## vacant O site near the junction of HfSiO₄ with the (001) surface of Si, 0.4 Å into the amorphous HfSiO₄ from interface 1, the upper (001) face of silicon against HfSiO₄
HISS results
remark: one site in one model; a metastable level in HSE06; a lower structure may be missing; the same calculation in HSE06 missed its lab check
ε(+2/+1) − E_VBM, Si: 0.10 eV